We ran optB88-vdW on WAl (Fd-3m, no. 227) (remark: doubtful: it includes the strain energy of another functional's geometry) and found that its structural energy difference relative to the P4/nmm form is 81.03 meV atom⁻¹.
We ran PBEsol on LaSF (P63/mmc) and found that its structural energy difference relative to the P4/nmm form is 32.17 meV atom⁻¹.
When LuSeF (P-6m2, no. 187) is calculated with LDA (remark: doubtful: it includes the strain energy of another functional's geometry), the structural energy difference relative to the P4/nmm form is 11.49 meV atom⁻¹.
When ZrTaSi (I4/mmm) is calculated with TPSS (remark: doubtful: it includes the strain energy of another functional's geometry), the structural energy difference relative to the P4/nmm form is -5.73 meV atom⁻¹.
When NbNiGe (I4/mmm, no. 139) is calculated with LDA (remark: doubtful: it includes the strain energy of another functional's geometry), the structural energy difference relative to the P4/nmm form is -0.47 meV atom⁻¹.
When TiVGe (P-62m, no. 189) is calculated with TPSS (remark: doubtful: it includes the strain energy of another functional's geometry), the structural energy difference relative to the P4/nmm form is 104.7 meV atom⁻¹.
When V2Pd (Fd-3m, no. 227) is calculated with LDA (remark: doubtful: it includes the strain energy of another functional's geometry), the structural energy difference relative to the P4/nmm form is 77.76 meV atom⁻¹.
We ran LDA on BaMgO2 (Pnma, no. 62) (remark: doubtful: it includes the strain energy of another functional's geometry) and found that its structural energy difference relative to the P4/nmm form is 54.89 meV atom⁻¹.